* interstitial H in amorphous SnO2: HSE06 (remark: a learned potential made the glass; the activation energy is too high, to judge by measurements on In-Ga-Zn oxides) inter-sample standard deviation of the long-range activation barrier for migration from the deepest site, charge state +1 0.19 eV